First-principles data

With r²SCAN+rVV10, we obtain for tetragonal Au$_2$BeO$_4$ (P4/nmm, no. 129) a density of 9.18 g/cm³, an energy above competing phases of -12 meV/atom and a cohesive energy of 4.27 eV/atom. With r²SCAN, we obtain for orthorhombic AlCoCaSrO$_5$ (P2$_1$2$_1$2$_1$, no. 19) an overpotential of oxygen evolution of 0.72 V, a free energy of the step from OH to O of 1.95 eV, a free energy of adsorbed OH of 0.32 eV and a distance from 1.6 eV of the free energy of the step from OH to O of 0.35 eV. With r²SCAN, we obtain for orthorhombic Pb$_3$InRh$_2$ (Fmm2, no. 42) a bulk modulus of 93 GPa. With r²SCAN+U, we obtain for a neutral vacant O site in rhombohedral HfCoO$_3$ (R$\bar{3}$, no. 148) a change of the net moment by a vacancy of 2 μB. With HSE, we obtain for NaY15In15AsO48 (P1) a calculated band gap of 4.08 eV. With r²SCAN, we obtain for the (112) surface of Pd4AuHg3 (P4/mmm) a work function of 4.76 eV. Calculations on wurtzite GaN (P63mc) with r²SCAN yield a bulk modulus of 197 GPa. Measurements on it find a bulk modulus of 210 GPa (hexagonal, Voigt average of measured single-crystal stiffnesses). With r²SCAN+U, we obtain for Ca8Cr7VO32 (I222) a shear modulus of 29 GPa and a Young's modulus of 78 GPa. With r²SCAN+rVV10, we obtain for Mg8Al11Sn8As27 (I-4) a formation energy of -0.45 eV/atom. Calculations on monoclinic TcCuO$_4$ (P2$_1$/c, no. 14) with HSE yield a calculated least direct gap of 1.28 eV. With r²SCAN, we obtain for trigonal Al$_4$Hf$_{12}$C$_7$ (P$\bar{3}$m1, no. 164) a formation energy of -0.83 eV/atom. With r²SCAN, we obtain for a (100) slab of orthorhombic ZnIr$_2$La$_3$ (Pnma, no. 62) an adsorption energy of whole H2O in r2SCAN of -0.65 eV. Calculations on Ga2RhNiTh (P4/nmm) with r²SCAN yield a volume of 17.4 Å³/atom. With HSE, we obtain for Cu2BeSiTe4 (I-42m) a volume of 25.2 Å³/atom. With r²SCAN, we obtain for rhombohedral OsRe$_3$Ta$_3$Lu (R$\bar{3}$m, no. 166) a shear modulus of 127 GPa and a Young's modulus of 327 GPa. Calculations on monoclinic Ga$_{11}$In$_{12}$Ge$_2$P$_{23}$ (Pm, no. 6) with r²SCANh yield a magnetic moment of 0.00 μB/atom.